crystal, system, method, remark, fragmentation energy at 0 K [eV]
the gas-phase dissociation B2Cl4⁻ → BCl2⁻ + BCl2, parent molecule: diboron tetrachloride, ωB97M-V//ωB97X-D3(BJ), not checked against measurements, 4.81
CF3CHF⁻(g) → CF3CF(g) + H⁻(g), "parent molecule: 1,2,2,2-tetrafluoroethyl radical", ωB97M-V//ωB97X-D3(BJ), not checked against measurements, 4.80